First-principles data

| formula | space group | case | theory | ΔE<sub>sub</sub> [eV] |
|---|---|---|---|---|
| rhombohedral barium lanthanum tantalum oxide (Ba<sub>2</sub>LaTaO<sub>6</sub>) | R-3 | Mg dopant on a Ba site, site fraction 1/6 | DFT-PBEsol | 1.98 |
| tetragonal GeO<sub>4</sub>Zr | I4<sub>1</sub>/a | Zn dopant on a Zr site, site fraction 1/8 | DFT-PBEsol | 10.99 |